r²SCAN+rVV10 gives AmLiFr₂Br₆ (Fm-3m) a number of 6d electrons per americium atom in filled states of 2.0, a number of 5f electrons per americium atom in filled states of 6.3, a band center ε_5f − E_VBM of occupied Am states of -0.77 eV, a number of 4p electrons per bromine atom in filled states of 5.5 and a band center ε_4p − E_VBM of occupied Br states of -2.01 eV.